DFT results

Within WC, the (100) surface plane of orthorhombic VCoSi (Pnma) (11.8 Å film) (remark: doubtful: it includes the strain energy of another functional's geometry) is found to have a surface energy γ of 3.56 J/m². Within PET-MAD-S 1.6 (machine-learned potential), the (100) surface plane of orthorhombic TiPtGe₂ (Pmn2₁) (5.5 Å film) is found to have a surface energy γ of 1.41 J/m². Within r2SCAN, the (010) surface plane of monoclinic WMoSi₄ (P2₁/m) (9.1 Å film) (remark: doubtful: it includes the strain energy of another functional's geometry) is found to have a surface energy γ of 2.33 J/m². Within PET-OMat-S (machine-learned potential), the (010) surface plane of orthorhombic titanium monosilicide (Cmmm) (10.3 Å film) is found to have a surface energy γ of 1.03 J/m². Within r2SCAN, the (001) surface of ThRu2B2 (Fddd) (5.0 Å film) is found to have a surface energy γ of 2.22 J/m². The (010) surface plane of monoclinic GeSiN₂O (Cm) (7.5 Å film) was studied in PBE, where its surface energy γ equals 1.79 J/m². Within optB86b-vdW, the (100) surface plane of tetragonal ThCoSi₃ (I4mm) (12.4 Å film) (remark: doubtful: it includes the strain energy of another functional's geometry) is found to have a surface energy γ of 1.62 J/m². The (11-20) surface plane of rhombohedral GaAlSb₂ (R3m) (8.8 Å film) was studied in PBE, where its surface energy γ equals 0.49 J/m². The (110) surface plane of orthorhombic TiVGe₂Si₂ (F222) (8.2 Å film) was studied in LDA (remark: doubtful: it includes the strain energy of another functional's geometry), where its surface energy γ equals 2.35 J/m². Within revPBE, the (0001) surface plane of corundum-type indium(III) oxide (9.7 Å film) (remark: doubtful: it includes the strain energy of another functional's geometry) is found to have a surface energy γ of 0.99 J/m². Within BLYP, the (100) surface plane of lautite (CuAsS) (22.5 Å film) (remark: doubtful: it includes the strain energy of another functional's geometry) is found to have a surface energy γ of 0.22 J/m². The (010) surface plane of monoclinic Ta₂Nb₂CN₃ (C2/m) (7.5 Å film) was studied in MACE-MPA-0 (machine-learned potential), where its surface energy γ equals 2.17 J/m². The (100) surface of HfTiO4 (C2/m) (6.1 Å film) was studied in r2SCAN+D3(BJ)-ATM (remark: doubtful: it includes the strain energy of another functional's geometry), where its surface energy γ equals 1.88 J/m². The (11-20) surface plane of trigonal VNbN₂ (P3m1) (9.3 Å film) was studied in PBE, where its surface energy γ equals 1.40 J/m². The (100) surface plane of orthorhombic magnesium silicon nitride (10.6 Å film) was studied in CHGNet 0.3.0+D3(BJ) (machine-learned potential), where its surface energy γ equals 1.97 J/m². Within MACE-MPA-0 (machine-learned potential), the (0001) surface of α-quartz SiO2 (P3121) (9.1 Å film) is found to have a surface energy γ of 2.20 J/m². In experiments on SiO2 (quartz, P3121), the mean surface energy is 0.78 J/m² (powder). Within PET-MAD-S 1.6 (machine-learned potential), the (110) surface plane of tetragonal GaAlN₂ (P4/mmm) (16.6 Å film) is found to have a surface energy γ of 1.26 J/m². The (010) surface plane of orthorhombic bismuth trifluoride (Pnma) (7.2 Å film) was studied in PBE+D3 (remark: doubtful: it includes the strain energy of another functional's geometry), where its surface energy γ equals 0.51 J/m². Within CHGNet 0.3.0 (machine-learned potential), the (10-10) surface plane of trigonal PdCo₂Si₆ (P-3m1) (9.8 Å film) is found to have a surface energy γ of 1.09 J/m². The (100) surface plane of orthorhombic TaWMo (Fmm2) (4.8 Å film) was studied in revPBE (remark: doubtful: it includes the strain energy of another functional's geometry), where its surface energy γ equals 3.52 J/m². Within MACE-MPA-0+D3(BJ) (machine-learned potential), the (110) surface plane of orthorhombic LaSO (Cmce) (10.7 Å film) is found to have a surface energy γ of 1.22 J/m². The (100) surface of Sr2Ca2SiGe (Pmn21) (7.4 Å film) was studied in PBE (remark: doubtful: it includes the strain energy of another functional's geometry), where its surface energy γ equals 0.86 J/m². The (110) surface of zinc-blende ZnSe (F-43m) (8.0 Å film) was studied in r2SCAN, where its surface energy γ equals 0.42 J/m². In the lab, the (110) surface of ZnSe (F-43m) shows a surface energy of 0.6 J/m² ((110) face, fracture energy, fracture experiments). Within SevenNet-l3i5 (machine-learned potential), the (110) surface plane of tetragonal RhCoAl₂ (P4/mmm) (4.2 Å film) is found to have a surface energy γ of 1.78 J/m².